Formula  System  Method  Remark  Result
gaseous GeMe(OMe)  name: methoxo(methyl)germanium  G0W0@ωB97X-D3(BJ)//ωB97X-D3(BJ)  not checked against measurements  IE of occupied level 9, numbered from the top with degenerate levels merged 21.9 eV; IE of occupied level 10, numbered from the top with degenerate levels merged 22.5 eV; IE of occupied level 11, numbered from the top with degenerate levels merged 30.4 eV
gaseous IF3  name: iodine trifluoride  G0W0@ωB97X-D3(BJ)//ωB97X-D3(BJ)  not checked against measurements  IE of occupied level 9, numbered from the top with degenerate levels merged 24.4 eV; IE of occupied level 10, numbered from the top with degenerate levels merged 36.3 eV; IE of occupied level 11, numbered from the top with degenerate levels merged 38.2 eV
gaseous GeH3(NHMe)  name: (methylamino)germane  G0W0@ωB97X-D3(BJ)//ωB97X-D3(BJ)  not checked against measurements  IE of occupied level 9, numbered from the top with degenerate levels merged 21.8 eV; IE of occupied level 10, numbered from the top with degenerate levels merged 27.2 eV
gaseous c-C5F10  name: decafluorocyclopentane  G0W0@ωB97X-D3(BJ)//ωB97X-D3(BJ)  not checked against measurements  IE of occupied level 9, numbered from the top with degenerate levels merged 20.5 eV; IE of occupied level 10, numbered from the top with degenerate levels merged 21.3 eV; IE of occupied level 11, numbered from the top with degenerate levels merged 21.9 eV; IE of occupied level 12, numbered from the top with degenerate levels merged 23.1 eV; IE of occupied level 13, numbered from the top with degenerate levels merged 25.5 eV; IE of occupied level 14, numbered from the top with degenerate levels merged 28.7 eV
gaseous Si(O)MeF  name: fluoro(methyl)oxosilicon  G0W0@ωB97X-D3(BJ)//ωB97X-D3(BJ)  not checked against measurements  IE of occupied level 9, numbered from the top with degenerate levels merged 24.2 eV; IE of occupied level 10, numbered from the top with degenerate levels merged 28.8 eV; IE of occupied level 11, numbered from the top with degenerate levels merged 38.2 eV
gaseous Si(NH2)(OMe)  name: amido(methoxo)silicon  G0W0@ωB97X-D3(BJ)//ωB97X-D3(BJ)  not checked against measurements  IE of occupied level 9, numbered from the top with degenerate levels merged 22.6 eV; IE of occupied level 10, numbered from the top with degenerate levels merged 26.9 eV; IE of occupied level 11, numbered from the top with degenerate levels merged 31.1 eV